DFT results

Compound	System	Method	Remark	Relative energy (polar phase set to zero) [meV per 5-atom cell]
monolayer α-In$_{2}$Se$_{3}$-type In$_{2}$SeTe$_{2}$ whose planes run Se, In, Te, In, Te from the bottom	the polar form is the one with its fourfold metal below, in a form that is polar, but stacked as AbBaC, on its own relaxed lattice	PBEsol	not checked against measurements; rough, as the gap is nearly or fully closed; the gap closes away from the polar form, so it's sensitive to the k-mesh	5.90
an α-In2Se3-type monolayer of GaInS3 (S-Ga-S-In-S from the bottom)	the polar form is the one with its fourfold metal below, in a form with sixfold metals and the middle anion centred (AbCaB), on its own relaxed lattice	r2SCAN	not checked against measurements	528.73
α-In$_{2}$Se$_{3}$-type GaInTe$_{3}$ monolayer ordered Te-Ga-Te-In-Te upward	the polar form is the one with its fourfold metal below, in a form with the polarity reversed, on its own relaxed lattice	LDA	not checked against measurements; the gap closes away from the polar form, so it's sensitive to the k-mesh	289.90